Within HSE06 hybrid DFT, a P_N-Be_Ga pair in gallium nitride (charge 0, spin 1/2, about Cs symmetry, nucleus: Ga with 3 N at 1.92 to 1.93 Å and 1 P at 2.25 Å, 2.25 Å from the atom with the most spin) (remark: the isotropic part lacks core polarization) is found to have a gallium-69 hyperfine parameter along the principal axis of weakest coupling of -33.2 MHz, a gallium-69 hyperfine parameter along the principal axis of second-strongest coupling of -45.7 MHz and a ⁶⁹Ga principal hyperfine coupling constant (largest in magnitude) of -46.1 MHz.